When a Mg atom (bonded to 3 O of the surface) of the adsorbed product of the step O-H* + O-Mg(C5H5)* → (O)2Mg* + CpH (earlier: MgCp2 binds at O-H and loses Cp as CpH) on hydroxyl-covered MgO(111) bearing 13.1 bridge-bonded OH per nm² (adsorbate coverage of 1.09 per nm²) is calculated with HSE06 ΔSCF on r2SCAN+rVV10 geometries (remark: its lab check passed, but had no case like this; its calibration, in a metal, may not carry over; the product may have lower forms), the binding energy E_b of the magnesium 2p3/2 level with respect to the vacuum level of the surface without adsorbates (calibrated to one measured line) is 53.37 eV.